DFT results

Q: What does SevenNet-0 (machine-learned potential) give for Ti3Ag2NiGaAl2 (space group Amm2) (remark: doubtful: it relaxed to a cell whose proportions differ from the given one's by over 8%; without LO-TO splitting)?
A: The highest zone-center phonon is 299 cm⁻¹.